First-principles data

compound & symmetry & theory & result \\
\hline
orthorhombic TbFe(CN)$_6$·4H$_2$O & #63 & r²SCAN+rVV10 & b-axis hole effective mass 3.3 m0; hole effective mass along a 5.9 m0 \\
triclinic C$_6$H$_{20}$Br$_2$N$_2$O$_2$ & #2 & r²SCAN+rVV10 & hole effective mass at 2° from the normal to the ac plane 3.5 m0; hole effective mass at 8° from the c axis 15 m0; hole effective mass at 8 degrees from the direction perpendicular to the bc plane 43 m0 \\
ZnH2Cl2 & P42/mmc & r²SCAN+rVV10 & basal-plane hole effective mass 1.9 m0 \\
Hg2CdO2(SeO4) & P-1 & r²SCAN & m$_h$* (15° from a) 1.5 m0; m$_h$* (12° from b) 2.2 m0; hole effective mass at 7° from the c* axis 8.0 m0 \\
κ-AlF$_3$ & - & r²SCAN & basal-plane hole effective mass 7.6 m0; c-axis hole mass m$_h$,c 1.8 m0 \\
monoclinic CsLiO$_4$S & - & r²SCAN & b-axis hole effective mass 7.7 m0; hole effective mass at 2° from the c axis 25 m0; hole effective mass at 2 degrees from the direction perpendicular to the bc plane 32 m0 \\
trigonal Br$_6$ErGeTl & #149 & r²SCAN+rVV10 & basal-plane hole effective mass 1.5 m0; c-axis hole mass m$_h$,c 2.2 m0 \\
orthorhombic B$_2$O$_3$ & #19 & r²SCAN & c-axis hole mass m$_h$,c 3.6 m0; hole effective mass along a 5.6 m0; b-axis hole effective mass 10 m0 \\
rhombohedral As$_2$Se$_4$Sn & #166 & r²SCAN+rVV10 & basal-plane hole effective mass 0.41 m0; c-axis hole mass m$_h$,c 0.23 m0 \\
CsRbSnF4 & I4mm & r²SCAN+rVV10 & basal-plane hole effective mass 1.4 m0 \\
trigonal F$_6$FeNaNi & #163 & r²SCAN+U & basal-plane hole effective mass 48 m0 \\
orthorhombic C$_3$Sr$_2$ & #43 & r²SCAN & c-axis hole mass m$_h$,c 0.58 m0; hole effective mass along a 1.8 m0; b-axis hole effective mass 2.1 m0 \\